Computed values

Q: What does r²SCAN+rVV10 on rev-vdW-DF2 geometries give for an ordered monolayer of the amine C6H7N (R-NH2 → RNH2*, R = phenyl) on unmodified iridium (111) (remark: this kind of calculation missed its lab check; at one density or more, not every molecule is bonded to the surface)?
A: The grafting density σ with minimum energy per molecule (σ = 3.93, 4.49 or 5.24) is 3.93 molecules/nm².

Task: estimate the r²SCAN-D4//ωB97X-D3(BJ) result for the gas-phase dissociative electron attachment e⁻ + Co(CO)2(NO)(py) → Co(CO)2(NO)⁻ + pyridine (py: pyridine) (remark: not checked against measurements).
Answer: minimum energy thermochemically required for the reaction at 0 K -0.75 eV

Task: estimate the DFT (r2SCAN) result for a Zn atom (bonded to 4 O; 3.75 Å from the defect) at an O vacancy with one H 2.1 Å away (charge -1; as H on metal; the missing O was bonded to 2 In and 2 Zn; the metals nearest to the vacant site are In at 1.4 Å, Zn at 2.2 Å, Zn at 2.6 Å, Zn at 2.7 Å and In at 2.7 Å) in a-In–Ga–Zn–O with cation ratio In:Ga:Zn = 5:1:6 (remark: such values missed their lab check; a learned potential made the glass; the structure isn't a minimum in HSE06; it may ionize in a larger cell; metals trap two of the electrons, and in HSE06 such forms are almost never as stable as charge +1).
Answer: ⁶⁷Zn NMR quadrupolar coupling parameter C_Q 15.1 MHz and η_Q 0.32

Q: What does HSE06-D3(BJ)//r²SCAN+rVV10 with a ωB97M-V cluster correction give for the reaction O-WCl4* + H2S → O-WCl3(SH)* + HCl (co-reactant's ligand exchange; following O-H* + WCl5 → O-WCl4* + HCl; the grafted W is bonded to one O and one OH of the surface) on α-cristobalite SiO2(101) surface with a single-silanol density of 4.9 nm⁻² (1.63 nm² slab cell) (remark: r2SCAN+rVV10 missed its lab check on barriers; the saddle may be that of another motion)?
A: The E_a (relative to the adsorbed state) is 0.78 eV, the E_TS relative to separated reactants is -0.03 eV, the E_a,rev (from adsorbed products) is 0.02 eV and the energetic span of the reaction path, desorption included (largest rise from any state to a later one) is 0.86 eV.

Q: What does DD-PBE0 give for oxygen vacancy in amorphous In–Ga–Zn–O (In:Ga:Zn = 2:1:2) (realization no. 1 of the 161-atom cell) (remark: a learned potential made the glass; not checked against measurements)?
A: The thermodynamic (+2/0) level measured downwards from the conduction band minimum, with the site optimized separately for each charge state is -0.28 eV.

Task: estimate the rev-vdW-DF2 result for Rh(CO)2(ads) on (Al,Rh)-terminated RhAl(110) with preadsorbed Al (11.9 nm⁻²) (simulation cell of 1.01 nm² in the surface plane).
Answer: q_ads (Bader) -2.18 e, adsorption-induced work function shift Δφ 0.34 eV and highest harmonic vibrational frequency of the adsorbate 2002 1/cm

Task: estimate the DFT (LDA) result for a (111)-stacked superlattice of perovskite-structured SrZrO3 and BaZrO3 (period of 2 + 2 cation planes, relaxed to zero stress, P-1, pseudocubic frame with a ≤ b ≤ c) (remark: the same calculation in PBEsol on the r2SCAN+rVV10 structure missed its lab check).
Answer: optical dielectric constant along the a axis 4.79, ε^∞_bb 4.81 and ε_∞ (E ∥ c) 4.82

Q: What does DFT (r2SCAN) give for an H atom (neighbours Ga at 1.58 Å (which has 3 O); nearest O at 2.52 and 2.66 Å) at an O vacancy with one H 3.4 Å away (charge -1; as H on metal; the missing O was bonded to 1 In, 1 Ga and 2 Zn; the metals nearest to the vacant site are In at 1.4 Å, In at 2.1 Å, In at 2.1 Å, Zn at 3.0 Å and Ga at 3.4 Å) in amorphous In-Ga-Zn oxide (In:Ga:Zn = 4:2:3) (remark: such values missed their lab check, which had only other elements; a learned potential made the glass; metals trap two of the electrons, and in HSE06 such forms are almost never as stable as charge +1)?
A: The ²H quadrupole coupling C_Q (eQV_zz/h) is 0.066 MHz and the η_Q is 0.05.